Calculated properties

According to rev-vdW-DF2, GaMe3-adsorbed clean Ru(0001) slab (adsorbed as the whole molecule, 0.99 per square nanometre) (remark: at best metastable, as a reacted form is lower in r2SCAN+rVV10) has a shortest bond from adsorbate Ga to surface Ru of 2.60 Å.